Calculated properties

rhombohedral MgCm₂TiO₆ [R3̄] was studied in r²SCAN, where its D_calc equals 9.37 g/cm3, its energy relative to the most stable decomposition products equals 13 meV atom⁻¹ and its E_coh equals 6.51 eV/atom. cubic trisodium niobate (Na₃NbO₄) [P4̄3m] was studied in r²SCAN, where its D_calc equals 2.97 g/cm3, its energy relative to the most stable decomposition products equals 78 meV atom⁻¹ and its E_coh equals 4.99 eV/atom. When Na3NbO4 (cubic) is measured, the density is 3.83 g/cm³. Within r²SCAN, Na2FeSe2 [Ibam] is found to have a D_calc of 3.75 g/cm3, an energy relative to the most stable decomposition products of -13 meV atom⁻¹ and an E_coh of 3.35 eV/atom. Within r²SCAN+U, tetragonal CdMn₄O₅ [I4/m] is found to have a D_calc of 6.00 g/cm3 and an energy relative to the most stable decomposition products of 19 meV atom⁻¹. tetragonal Cs₄Cl₃ [P4/mmm] was studied in GGA-PBE, where its D_calc equals 2.90 g/cm3, its energy relative to the most stable decomposition products equals 28 meV atom⁻¹, its E_coh equals 2.72 eV/atom and its density of states at the Fermi level equals 0.17 per eV per atom. tetragonal URu₂Si₂ [I4/mmm] was studied in GGA-PBE, where its D_calc equals 10.00 g/cm3, its energy relative to the most stable decomposition products equals -29 meV atom⁻¹, its E_coh equals 6.45 eV/atom and its density of states at the Fermi level equals 0.95 per eV per atom. Experiment gives it a density of 10.1 g/cm³ (body-centred tetragonal). Within r²SCAN+rVV10, rhombohedral caesium hexafluoroarsenate (CsAsF₆) [R3̄m] is found to have a D_calc of 4.00 g/cm3, an energy relative to the most stable decomposition products of 7 meV atom⁻¹ and an E_coh of 3.85 eV/atom. monoclinic EuIn₄ [C2/m] was studied in r²SCAN, where its D_calc equals 7.34 g/cm3, its energy relative to the most stable decomposition products equals -8 meV atom⁻¹, its E_coh equals 2.76 eV/atom and its density of states at the Fermi level equals 0.33 per eV per atom. BaMg2Al2N4 [P4/m] was studied in GGA-PBE, where its D_calc equals 4.16 g/cm3 and its E_coh equals 4.64 eV/atom. A15 Mo₃Ga was studied in r²SCAN, where its D_calc equals 9.86 g/cm3, its energy relative to the most stable decomposition products equals -132 meV atom⁻¹, its E_coh equals 5.12 eV/atom and its density of states at the Fermi level equals 0.44 per eV per atom. Within r²SCAN, rhombohedral caesium bromate (CsBrO₃) [R3m] is found to have a D_calc of 4.30 g/cm3, an energy relative to the most stable decomposition products of 135 meV atom⁻¹ and an E_coh of 2.80 eV/atom. CdSe [Cmcm] was studied in r²SCAN+rVV10, where its D_calc equals 6.44 g/cm3, its energy relative to the most stable decomposition products equals 176 meV atom⁻¹ and its E_coh equals 2.57 eV/atom. In experiments on CdSe (P63mc), the cohesive energy is 484 kJ/mol, or 2.51 eV per atom (heats of formation). In experiments on CdSe (wurtzite, P63mc), the density is 5.6738 g/cm³ (298 K, X-ray density).